KLiBaF4 (Cmcm) by r2SCAN meta-GGA -> Bader volume averaged over K sites 18.0 Å^3, Bader volume averaged over Li sites 2.9 Å^3, Bader volume averaged over Ba sites 23.2 Å^3, Bader volume averaged over F sites 15.1 Å^3